Computed values

## ThCuPO (P4/nmm), (100) surface, 11.6 Å film
r²SCAN results
surface energy per unit area: 1.5 J/m^2

## Al3 Au1 Sc2(10$\bar{1}$0) surface (P6$_{3}$/mmc), 9.3 Å film
HSE06 results
remark: doubtful: it includes the strain energy of another functional's geometry
surface energy per unit area: 1.3 J/m^2

## Sb1 Ta1 Ti1(100) surface (I4/mmm), 6.0 Å film
PBEsol results
surface energy per unit area: 1.9 J/m^2

## Co2 Si2 W1(100) surface (I4/mmm), 7.0 Å film
HSE12s results
remark: doubtful: it includes the strain energy of another functional's geometry
surface energy per unit area: 2.6 J/m^2

## Au1 Ca1 In1 Mg1(110) surface (C2/m), 4.1 Å film
rMS-RPBEl results
remark: doubtful: it includes the strain energy of another functional's geometry
surface energy per unit area: 0.8 J/m^2

## Ba1 Ca2 In2 Mg2(11$\bar{2}$0) surface (R$\bar{3}$m), 7.6 Å film
PBEsol results
surface energy per unit area: 0.7 J/m^2

## Co2 Fe2 Pd1(110) surface (I4/mmm), 7.9 Å film
r²SCAN results
surface energy per unit area: 2.2 J/m^2

## Ag1 La2 Sc1(110) surface (P4mm), 10.0 Å film
WC results
remark: doubtful: it includes the strain energy of another functional's geometry
surface energy per unit area: 1.0 J/m^2

## B1 Ga3 N2 P2(11$\bar{2}$0) surface (P3m1), 6.7 Å film
r²SCAN results
surface energy per unit area: 0.5 J/m^2

## ordered PbS$_{0.25}$Te$_{0.75}$(100) surface (C2/m), 21.8 Å film
PBEsol results
surface energy per unit area: 0.5 J/m^2

## Al2 La1 Sc2(100) surface (P4/mbm), 17.0 Å film
r²SCAN results
surface energy per unit area: 1.4 J/m^2

## Ba5 In2 Zn1(010) surface (Pbam), 14.1 Å film
HSE06 results
remark: doubtful: it includes the strain energy of another functional's geometry
surface energy per unit area: 0.3 J/m^2

## Ni2 Sn1 Y2(010) surface (Immm), 11.1 Å film
LDA results
remark: doubtful: it includes the strain energy of another functional's geometry
surface energy per unit area: 1.5 J/m^2

## Ta5Ru6Pt (Immm), (001) surface, 6.3 Å film
r²SCAN results
surface energy per unit area: 2.9 J/m^2

## Sb1 Sc1(11$\bar{2}$0) surface (P6$_{3}$/mmc), 10.2 Å film
WC results
remark: doubtful: it includes the strain energy of another functional's geometry
surface energy per unit area: 1.2 J/m^2

## Pt2PdB (Cmcm), (100) surface, 5.1 Å film
HSE12s results
remark: doubtful: it includes the strain energy of another functional's geometry
surface energy per unit area: 1.5 J/m^2